[PET-OMat-S (machine-learned potential)] Sr4Ca2SnGeSe8 (space group C2/m, monoclinic): formation energy per atom = -1.58 eV atom⁻¹
[DFT-PBEsol] Ca2Ru2N3 (space group C2/m, monoclinic): average volume per atom = 14.1 Å^3/atom
[DFT-HSE06] TiMo5Al2 (space group P-4m2, tetragonal): bulk modulus = 225 GPa
[rVV10] MgZnPt6 (space group Fm-3m, cubic), ε_biax = -2.4% in the (111) plane: calculated band gap = 0.00 eV
[DFT-r2SCAN] dihafnium nitride (Hf2N) (space group I4_1/amd, tetragonal), uniaxially strained by +2.4% along [110] (remark: doubtful): strain energy = 6.127 meV/atom
[MACE-MPA-0 (machine-learned potential)] Co4Pd5In (space group P4/mmm): average volume per atom = 14.4 Å^3/atom
[DFT-r2SCAN] VMnCo4Ga2 (space group R-3m), R-3m order with 100% unlike pairs: total magnetic moment per atom = 0.76 μB/atom
[PET-OMat-S (machine-learned potential)] Ba2Fe13O22 (space group Cmce, orthorhombic) (remark: without LO-TO splitting): highest-frequency Γ mode without LO–TO splitting = 669 cm⁻¹